Calculated properties

compound; space group; method; formation energy [eV per atom]
Sb3AsS6; P2_1/m; rVV10; -0.31